DFT results

## rhombohedral Bi, +4.5% shear strain between [1-100] and [0001]
WC results
remark: doubtful: the k-mesh, or the interpolation on it, may be too coarse
density of states within about 0.2 eV of the Fermi level: 0.072 states/eV per atom

## Al₂Bi₂As₃I₃, two-dimensional crystal
optB86b-vdW results
remark: doubtful
electron affinity: 4.4 eV